BaPb2S3 (P-3m1) by vdW-DF-cx -> electron effective mass 0.24 electron masses
Zr2S4Br3Cl (P1) by LDA -> electron effective mass 2.27 electron masses
B5As2P3 (No. 160) by r2SCAN+D3(BJ)-ATM -> electron effective mass 0.31 electron masses
B2Al4P5As (No. 156) by mTASK -> electron effective mass 0.21 electron masses
Sn3Si11 (No. 160) by HSE -> electron effective mass 0.27 electron masses
Sb2Se2BrCl (Cm) by r2SCAN+D3(BJ)-ATM -> electron effective mass 0.32 electron masses
Ba6Se3TeS2 (No. 12) by MS2 (remark: doubtful) -> electron effective mass 0.43 electron masses
Cs2Sr2PBi (No. 99) by GGA-PBEsol -> electron effective mass 0.19 electron masses
MoLi3S3F3 (No. 146) by optB88-vdW -> electron effective mass 0.87 electron masses
CdAl4As4Te (R3m) by LDA (remark: doubtful) -> electron effective mass 0.35 electron masses
Zn3AsI3 (No. 6) by GGA-PBEsol -> electron effective mass 0.14 electron masses
Pb3SeO4I2 (No. 38) by GGA-PBEsol (remark: doubtful: two programs disagree under PBEsol) -> electron effective mass 0.55 electron masses